Computed values

Compound; System; Method; Shortest nonbonded B···C distance between adsorbate B and surface C [Å]; Largest change in B-F bond length on adsorption [Å]
BF3 adsorbed on a free sheet of graphene; coverage 0.77 per nm², intact; r2SCAN+rVV10; 2.98; 0.002